DFT results

- CN5NbTi5 (P3m1, No. 156), neutral Ti vacancy (V_Ti) (site 5 of 5), 48-site supercell, all Δμ = 0 relative to the elemental phases: r²SCAN defect formation enthalpy ΔH_f 3.0 eV